Compound	Symmetry	System	Functional	Remark	Result
dissociative electron ionisation of isolated FeO(OH) (products: FeO, OH⁺, 2 e⁻)	-	-	CCSD(T)//ωB97X-D3(BJ)	not checked against measurements; some of this molecule's thresholds have a large triples correction; a ground state's spin is unsure	thermochemical threshold energy at 0 K 17.04 eV
ZnO	#186	Ga_Zn at the inversion domain boundary with the IDB* structure on the (10-10) plane, q = +1	DFT-r2SCAN	-	Bader charge of Ga (on the site nearest the fault plane) 1.91 e; distance from Ga to its nearest atom (on the site nearest the fault plane) 1.856 Å; Bader charge of Ga (far from the fault) 1.91 e; distance from Ga to its nearest atom (far from the fault) 1.866 Å
layer of NH adsorbed on the nitrogen-terminated (10-11) face of epsilon-TaN	-	surface cell area 1.12 nm²	r²SCAN+rVV10//rev-vdW-DF2	not checked against measurements; the surface itself rearranges; a forced packing, past saturation; lies above a mixture of thinner and denser layers in rev-vdW-DF2	mean formation energy per adsorbate (14.3 per nm², against NH3(g) and H2(g)) 0.37 eV
splitting of chemisorbed Ru(CH2CHCHCH) into a ruthenium adatom and adsorbed CH2CHCHCH on Ru(10-11)	-	-	optB88-vdW//rev-vdW-DF2	this method puts whole depositions too far uphill	reaction energy (each species adsorbed separately) -0.13 eV
monoclinic Hf0.5Zr0.5O2, space group P21/c, with Ge on 6.25% and Ti on 6.25% of cation sites	-	fully relaxed, single Hf14Zr14Ge2Ti2O64 SQS	r²SCAN+rVV10	not checked against measurements	mean optical permittivity 4.82
model native oxide of Mo: a-MoO3, 4.1 OH nm⁻²	-	reaction O-H* + Hf(NMe2)4 → O-Hf(NMe2)3* + HNMe2 (Hf(NMe2)4 = tetrakis(dimethylamido)hafnium) at a full inhibitor layer of acetic acid (bound by AcOH + OH* → C2H3O2* + H2O; 4.1 per nm²), less one molecule per cell,, 1.46 nm² periodic slab, gas held at 10 Pa	transition-state theory on optB88-vdW//r²SCAN+rVV10	not checked against measurements; a structure isn't fully relaxed; its electronic state is in doubt; one patch of a glass that a learned potential made; the reference layer relaxed to a lower form; with estimated vibrations	Arrhenius activation energy of desorption of the gaseous product (250 °C) 0.62 eV; log10 of the rate constant of desorption of the gaseous product in s⁻¹ (250 °C) 12.8
MeOH adsorbed on Si(100)-(2×1), with one F on each dimer atom	-	coverage 0.85 per nm², intact	rev-vdW-DF2//r²SCAN+rVV10	not checked against measurements	adsorption energy (negative if bound) -0.49 eV
an isolated pair of neutral Sr and Ba atoms	-	lowest electronic state found, relative to the separate atoms	scalar-relativistic ωB97M-V	not checked against measurements	interaction energy (3.75 Å apart) 0.393 eV
α-Al2O3	-	(C_Al–V_Al) defect complex, charge +1, spin 3/2, about C1 symmetry, nucleus: O with 3 Al at 1.87 to 1.98 Å, with the most spin	DFT-HSE06	a state with opposed spins is lower; the ground state is unsure	isotropic ¹⁷O hyperfine coupling a -17.6 MHz; axial ¹⁷O hyperfine coupling b (A∥ = a + 2b) -40.6 MHz; quadrupole coupling eQVzz/h of ¹⁷O -12.7 MHz; field-gradient asymmetry η 0.21; net spin on the atom (in its Voronoi cell) 0.785 electrons; net s spin on the atom (in its PAW sphere) 0.012 electrons
InGaZnO4	#10	(Al_Zn–Li_Zn) defect complex, Ga and Zn ordered in rows, charge 0, atom: Al with 5 O at 1.80 to 2.08 Å, part of the defect	PBEsol ΔSCF on r²SCAN geometries	such values missed their lab check, which had only other elements	core-level Al 2p binding-energy shift (relative to Al on Ga's site at charge 0) 0.20 eV
pristine W(110)	-	reaction SiH3(NiPr2) → SiH2(NiPr2)* + H* (SiH3(NiPr2) = (diisopropylamino)silane) at a full inhibitor layer of aniline (bound by aniline → C6H6N* + ½ H2; 2.0 per nm²), 1.48 nm² supercell	r²SCAN+rVV10	-	reacting Si-H distance at the transition state 1.85 Å; reacting Si-W distance at the transition state 2.45 Å; reacting H-W distance at the transition state 2.63 Å
amorphous HfO2 film surface with an areal OH density of 6.7/nm²	-	Hf(NO3)4 adsorbed, 1.19 nm² supercell	transition-state theory on rev-vdW-DF2//r²SCAN+rVV10	not checked against measurements; a lower, reacted state exists; one patch of a glass that a learned potential made	Arrhenius activation energy of molecular desorption (250 °C) 1.93 eV; log10 of the rate constant of molecular desorption in s⁻¹ (150 °C) -2.4; log10 of the rate constant of molecular desorption in s⁻¹ (250 °C) 2.0; log10 of the rate constant of molecular desorption in s⁻¹ (350 °C) 5.0; log10 of the rate constant of molecular desorption in s⁻¹ (450 °C) 7.2